First-principles data

Compound; Space group; Case; Functional; Work function [eV]
HfSnSe₂Te₂ (100); #12; 12.4 Å thick; WC; 5.52
Hf₂AlN (112̄0); #166; 9.5 Å thick; GGA-PBEsol; 3.41